Calculated properties

Σ75 (7-51)[11-2] symmetric tilt grain boundary in rock-salt HfN; LAK + Landauer transport (remark: the same calculation in r2SCAN missed its lab check on pure metals' clean boundaries); area-normalized resistance 1.35 fΩ m²; average probability of electron reflection 60.6 %; area-normalised Landauer conductance, G/A 0.4503 ×10¹⁵ S/m²
the Σ33 (441)[1-10] symmetric tilt grain boundary in bcc Ta; PBEsol with spin–orbit coupling + Landauer transport (remark: the same calculation in r2SCAN missed its lab check; may depend on the cell's size); area-normalized resistance 0.731 fΩ m²; average probability of electron reflection 56.1 %; area-normalised Landauer conductance, G/A 0.7684 ×10¹⁵ S/m²
[1-210] symmetric tilt grain boundary with boundary plane (30-31) in hcp Ti; r2SCAN + Landauer transport (remark: this method missed its lab check); area-normalized resistance 3.18 fΩ m²; average probability of electron reflection 65.5 %; area-normalised Landauer conductance, G/A 0.2059 ×10¹⁵ S/m²
bcc Mo(001)/O/bcc Mo(001) junction with 45.3 O atoms per nm², layers listed bottom to top, close-packed directions aligned; r2SCAN + Landauer transport (remark: this method missed its lab check on sharp joins of pure metals; an idealized interface; a lower electronic state may exist; a lower structure may exist); area-normalized resistance 14.2 fΩ m²; average probability of electron reflection 94.6 %; area-normalised Landauer conductance, G/A 0.06680 ×10¹⁵ S/m²